Calculated properties

Q: What does RPBE//rev-vdW-DF2 give for the decomposition of surface-bound CH₃CH₂I to surface-bound CH₂CH₂I and H on Ru(0001) with 2.9 coadsorbed CH₂CHCH₂ per nm² (cell cross-section 1.02 nm^2) (remark: not checked against measurements; an adsorbed state may be short-lived)?
A: The energy change of the surface reaction, each species adsorbed on its own is 1.11 eV.

Q: What does r2SCAN+rVV10//rev-vdW-DF2 give for the reaction C2H5* → CH3* + CH2* on Rh(100) (remark: not checked against measurements)?
A: The energy change of the surface reaction, each species adsorbed on its own is -0.17 eV.

Task: estimate the rev-vdW-DF2 result for the decomposition of surface-bound H₂ to 2 surface-bound hydrogen atoms on Ir(111) already carrying 5.8 I per nm² (cell cross-section 1.03 nm^2) (remark: not checked against measurements; an adsorbed state may be short-lived; only a state on top of the layer, and a chemisorbed one may have been missed).
Answer: energy change of the surface reaction, each species adsorbed on its own -0.86 eV

Task: estimate the optB88-vdW//rev-vdW-DF2 result for the reaction HCOOH* → CHOH* + O* on Mo(321) precovered with 3.6 N(CH3)2 per nm² (1.11 nm² cell) (remark: not checked against measurements; an adsorbed state may be short-lived).
Answer: energy change of the surface reaction, each species adsorbed on its own -0.90 eV

Q: What does r2SCAN+rVV10//rev-vdW-DF2 give for the reaction CH2C(C)CH2* → CH2CC* + CH2* on Al-terminated NiAl(100) (remark: not checked against measurements)?
A: The energy change of the surface reaction, each species adsorbed on its own is 0.14 eV.

Task: estimate the r2SCAN+rVV10 result for the reaction O-H* + In(NMe2)3 → O-In(NMe2)2* + HNMe2 (first ligand exchange) on hydroxylated α-cristobalite SiO₂(101) (single silanols, 4.9 OH/nm²) (slab area 1.63 nm² per cell) (remark: not checked against measurements).
Answer: final-state energy with the by-product desorbed, referenced to the isolated reactants (best site found) -2.04 eV